[DFT-r2SCAN] amorphous InGaZnO4, In atom (neighbours O at 2.07, 2.10, 2.30, 2.34 and 2.61 Å; nearest metal Ga at 3.04 Å; 2.12 Å from the defect) with the most spin in its sphere at an O vacancy holding two H (charge +1; as H2; the missing O was bonded to 2 In and 1 Ga; nearest metals In at 2.1 Å, Ga at 2.3 Å, In at 3.0 Å, Ga at 3.7 Å and Ga at 3.8 Å) (remark: not checked against measurements; a learned potential made the glass; it may ionize in a larger cell; this method's Ga and In couplings were 30 to 70% too small in two measured radicals; the isotropic part lacks core polarization; this form is never the stable one in HSE06): isotropic ¹¹⁵In hyperfine coupling = 5879 MHz, principal ¹¹⁵In hyperfine value (smallest in size) = 5804 MHz, principal ¹¹⁵In hyperfine value (middle in size) = 5807 MHz, principal ¹¹⁵In hyperfine value (largest in size) = 6027 MHz